{"formula": "BaPbHf2O6", "sg": "P4/mmm", "xc": "GGA-PBE", "theoretical energy band gap [eV]": 3.61}
{"formula": "wurtzite BN", "case": "-3% uniaxial strain parallel to [11-20]", "xc": "HSE06@PBE", "theoretical energy band gap [eV]": 6.29, "experiment": "unstrained BN (hexagonal, P63/mmc): band gap 6.0 eV"}
{"formula": "BaCaTi2O6", "sg": "P4/mmm", "case": "+1.5% (001) biaxial strain, out-of-plane dimension fixed", "xc": "HSE06+D3(BJ)", "theoretical energy band gap [eV]": 3.24}
{"formula": "Sr3Ti2SnO9", "sg": "P4/mmm", "xc": "GGA-PBE", "theoretical energy band gap [eV]": 1.86}
{"formula": "BaSrTi2O6", "sg": "Fm-3m", "case": "-3% uniaxial strain along [001]", "xc": "GGA-PBE", "theoretical energy band gap [eV]": 1.70, "experiment": "Ba0.5Sr0.5TiO3 (alloy, Pm-3m): optical gap 3.96 eV (film)"}
{"formula": "Hf3SnO8", "sg": "I-42m", "xc": "HSE06@PBE", "theoretical energy band gap [eV]": 5.43}
{"formula": "NaYC2O6", "sg": "C2", "case": "+1.6% uniaxial strain parallel to [100]", "xc": "GGA-PBEsol", "theoretical energy band gap [eV]": 4.58}
{"formula": "TiSn3S7Se", "sg": "P3m1", "xc": "r²SCAN+rVV10", "theoretical energy band gap [eV]": 0.34}
{"formula": "MgZnGaAl3O8", "sg": "R3m", "xc": "GGA-PBE", "theoretical energy band gap [eV]": 3.96}
{"formula": "SnSi2GeO8", "sg": "P1", "xc": "GGA-PBEsol", "theoretical energy band gap [eV]": 3.19}
{"formula": "WS2", "case": "freestanding sheet, isotropic in-plane strain of +3%", "xc": "GFN1-xTB (tight binding)", "theoretical energy band gap [eV]": 1.44}
{"formula": "Zr4S5Se3", "sg": "Cm", "xc": "GGA-PBE", "remark": "doubtful: the gap is so narrow that the bands may be crossed or inverted", "theoretical energy band gap [eV]": 0.07}
{"formula": "MgZnO2", "sg": "R3m", "case": "pressurized to 8 GPa", "xc": "HSE06@PBE", "theoretical energy band gap [eV]": 3.65, "experiment": "Mg0.5Zn0.5O (alloy): band gap 4.5 eV (film, metastable solid solution)"}
{"formula": "AlSb", "case": "+0.8% equibiaxial strain in (001)", "xc": "TPSS", "theoretical energy band gap [eV]": 1.22, "experiment": "unstrained AlSb (zincblende, F-43m): band gap 1.6 eV (0 K)"}
{"formula": "Sn5GeSi10", "sg": "P2", "case": "+2% biaxial strain in the (100) plane", "xc": "mBJ", "theoretical energy band gap [eV]": 0.33}
{"formula": "GeSc2Te4", "sg": "Cmme", "xc": "B3LYP", "theoretical energy band gap [eV]": 1.08}
{"formula": "SnGe2STe2", "sg": "Cm", "case": "+2% [010] uniaxial strain, lateral dimensions fixed", "xc": "GGA-PBE", "theoretical energy band gap [eV]": 0.56}
{"formula": "CuAu-ordered GaAlAs2", "sg": "P-4m2", "case": "+2% (001) biaxial strain, out-of-plane dimension fixed", "xc": "GW (G0W0 from PBE)", "theoretical energy band gap [eV]": 1.21}
{"formula": "WMoO6", "sg": "Pm", "case": "+1.2% uniaxial strain parallel to [010]", "xc": "PBE0@PBE", "theoretical energy band gap [eV]": 3.60}
{"formula": "Al2PSb", "sg": "Ima2", "xc": "RPBE", "theoretical energy band gap [eV]": 0.37}
{"formula": "Sc2InGaN4", "sg": "P3m1", "xc": "GW (G0W0 from PBE)", "theoretical energy band gap [eV]": 2.04}
{"formula": "Zr2MoRh3", "sg": "R-3m", "case": "-1.5% biaxial strain in the (0001) plane", "xc": "GGA-PBE", "theoretical energy band gap [eV]": 0.00}
{"formula": "Sn2S3Se", "case": "freestanding sheet, +3% uniaxial strain along the shortest lattice vector", "xc": "HSE", "theoretical energy band gap [eV]": 1.79}
{"formula": "Bi4PO4Cl", "sg": "C2/m", "case": "-3% biaxial strain in the (001) plane", "xc": "GLLB-SC", "theoretical energy band gap [eV]": 1.11}
{"formula": "CdBr2", "case": "freestanding sheet", "xc": "PBE+D3(BJ)", "theoretical energy band gap [eV]": 3.27}
{"formula": "Ga2CS", "sg": "P3m1", "xc": "GW (G0W0 from LDA)", "theoretical energy band gap [eV]": 1.70}
{"formula": "BaCa2PbO", "sg": "P4/mmm", "xc": "LAK", "theoretical energy band gap [eV]": 0.00}
{"formula": "PdCo7", "sg": "Fmmm", "xc": "rev-vdW-DF2", "theoretical energy band gap [eV]": 0.00}
{"formula": "Sn2SSe3", "case": "sheet", "xc": "HSE", "theoretical energy band gap [eV]": 1.52}
{"formula": "SnGeSeTe", "case": "sheet, -1.6% uniaxial strain along a shortest lattice vector", "xc": "HSE06@PBE", "theoretical energy band gap [eV]": 0.82}
{"formula": "Bi2Br2ClI3", "case": "sheet", "xc": "GGA-PBE", "theoretical energy band gap [eV]": 2.70}
{"formula": "double perovskite Ba2ZnMoO6", "case": "pressurized to 16 GPa", "xc": "HSE06@PBE", "theoretical energy band gap [eV]": 4.04}